{"compound": "LaGaTe2", "space_group": "P21/m", "method": "an optimally tuned hybrid with spin-orbit coupling", "calculated band gap [eV]": 1.4}